Crystal & Case & Method & Remark & Result \\
\hline
amorphous In-Ga-Zn oxide (In:Ga:Zn = 3:1:2) & In atom (bonded to 6 O at 2.08 to 2.43 Å), defect-free, quenched sample 7 & LAK on r²SCAN geometries & such values missed their lab check, which had only other elements; a learned potential made the glass & quadrupole coupling C_Q of ¹¹⁵In 249 MHz \\
a-In–Ga–Zn–O with cation ratio In:Ga:Zn = 2:1:1 & In atom (bonded to 5 O; 2.41 Å from the defect) at interstitial H (charge -1; as a hydroxyl; nearest metals In at 2.4 Å, In at 2.6 Å, Zn at 2.6 Å, In at 2.6 Å and In at 3.3 Å) & LAK on r²SCAN geometries & such values missed their lab check, which had only other elements; a learned potential made the glass; it may ionize in a larger cell; metals trap two of the electrons, and in HSE06 such forms are almost never as stable as charge +1 & quadrupole coupling C_Q of ¹¹⁵In 374 MHz \\
non-crystalline In-Zn oxide of metal composition In:Zn = 2:1 & In atom (bonded to 5 O; to 6 O without the defect; 3.28 Å from the defect) at interstitial H (charge -1; as H on metal; nearest metals Zn at 1.7 Å, In at 1.8 Å, Zn at 3.0 Å, In at 3.2 Å and In at 3.3 Å) & LAK on r²SCAN geometries & such values missed their lab check, which had only other elements; a learned potential made the glass; usually not the lowest form at this charge & quadrupole coupling C_Q of ¹¹⁵In -250 MHz \\
amorphous In2O3 & In atom (neighbours O at 2.07, 2.10, 2.18, 2.20, 2.35 and 2.49 Å; nearest metal In at 2.94 Å; 3.03 Å from the defect) at interstitial H (charge +1; as a hydroxyl; nearest metals In at 2.6 Å, In at 2.6 Å, In at 2.9 Å, In at 3.0 Å and In at 3.2 Å) & r2SCAN & such values missed their lab check, which had only other elements; a learned potential made the glass & quadrupole coupling C_Q of ¹¹⁵In -277 MHz; field-gradient asymmetry η 0.53 \\
a-In–Ga–Zn–O with cation ratio In:Ga:Zn = 10:1:1 & In atom (bonded to 5 O at 2.08 to 2.25 Å), defect-free, quenched sample 1 & r²SCAN with semicore states & such values missed their lab check, which had only other elements; a learned potential made the glass & quadrupole coupling C_Q of ¹¹⁵In 253 MHz \\
amorphous InGaZnO4 of low density (4.75 g/cm³) & In atom (bonded to 5 O; 2.54 Å from the defect) at interstitial H (charge -1; as a hydroxyl; nearest metals Ga at 2.4 Å, Zn at 2.5 Å, In at 2.5 Å, Zn at 3.0 Å and In at 3.0 Å) & HSE06 on r²SCAN geometries & such values missed their lab check, which had only other elements; a learned potential made the glass; it may ionize in a larger cell; metals trap two of the electrons, and in HSE06 such forms are almost never as stable as charge +1 & quadrupole coupling C_Q of ¹¹⁵In 130 MHz \\
a-In–Ga–Zn–O with cation ratio In:Ga:Zn = 2:2:1 & In atom (bonded to 5 O at 2.09 to 2.24 Å), defect-free, quenched sample 8 & HSE06 on r²SCAN geometries & such values missed their lab check, which had only other elements; a learned potential made the glass & quadrupole coupling C_Q of ¹¹⁵In 203 MHz \\
amorphous In-Ga oxide (In:Ga = 3:1) & In atom (bonded to 5 O; 3.79 Å from the defect) at interstitial H (charge +1; as a hydroxyl; nearest metals Ga at 2.4 Å, In at 2.5 Å, Ga at 2.5 Å, In at 2.6 Å and In at 3.3 Å) & LAK on r²SCAN geometries & such values missed their lab check, which had only other elements; a learned potential made the glass & quadrupole coupling C_Q of ¹¹⁵In -148 MHz \\
non-crystalline In-Zn oxide of metal composition In:Zn = 1:2 & In atom (bonded to 5 O at 2.09 to 2.18 Å), defect-free, quenched sample 1 & r²SCAN with semicore states & such values missed their lab check, which had only other elements; a learned potential made the glass & quadrupole coupling C_Q of ¹¹⁵In 225 MHz \\
amorphous In-Ga-Zn oxide (In:Ga:Zn = 4:1:1) & In atom (with a share of the trapped electrons; neighbours O at 2.09, 2.18, 2.25 and 2.35 Å; nearest metal In at 2.94 Å; 1.82 Å from the defect) at an O vacancy (charge 0; the missing O was bonded to 2 In and 1 Ga; nearest metals In at 1.6 Å, In at 1.8 Å, Ga at 2.8 Å, In at 3.2 Å and In at 3.9 Å) & r2SCAN & such values missed their lab check, which had only other elements; a learned potential made the glass; includes a lasting rearrangement of the glass & quadrupole coupling C_Q of ¹¹⁵In -285 MHz; field-gradient asymmetry η 0.25 \\
a-In–Ga–Zn–O with cation ratio In:Ga:Zn = 3:2:1 & In atom (neighbours O at 2.06, 2.17, 2.22, 2.24 and 2.40 Å; H at 1.80 Å; nearest metal Ga at 3.20 Å; 1.8 Å from the defect) at an O vacancy holding one H (charge +1; as H on metal; the missing O was bonded to 2 In and 2 Ga; nearest metals In at 2.0 Å, Ga at 2.3 Å, In at 2.3 Å, Ga at 2.4 Å and In at 2.9 Å) & LAK on r²SCAN geometries & such values missed their lab check, which had only other elements; a learned potential made the glass & quadrupole coupling C_Q of ¹¹⁵In -340 MHz; field-gradient asymmetry η 0.87 \\
a-In–Ga–Zn–O with cation ratio In:Ga:Zn = 1:2:1 & In atom (with a share of the trapped electrons; neighbours O at 2.18, 2.22, 2.32 and 2.38 Å; nearest metal Zn at 2.67 Å; 1.62 Å from the defect) at an O vacancy holding one H (charge -1; as H on metal; the missing O was bonded to 3 Ga; nearest metals In at 1.6 Å, Zn at 1.7 Å, In at 2.6 Å, Ga at 2.7 Å and Zn at 3.9 Å) & HSE06 on r²SCAN geometries & such values missed their lab check, which had only other elements; a learned potential made the glass; metals trap two of the electrons, and in HSE06 such forms are almost never as stable as charge +1 & quadrupole coupling C_Q of ¹¹⁵In -310 MHz; field-gradient asymmetry η 0.43 \\